An O atom (bonded to 3 In and 1 Zn; 3.34 Å from the defect) at an O vacancy (charge 0; the missing O was bonded to 2 In and 2 Zn; nearest metals Zn at 1.6 Å, Zn at 1.8 Å, In at 1.8 Å, In at 2.5 Å and Zn at 3.7 Å) in amorphous multicomponent oxide with In, Ga and Zn cations in a mole ratio of 3:1:1 was studied in HSE06 on r2SCAN geometries (remark: such values missed their lab check; a learned potential made the glass; the sign means little, as η is near 1), where its oxygen-17 quadrupolar coupling C_Q equals 1.50 MHz.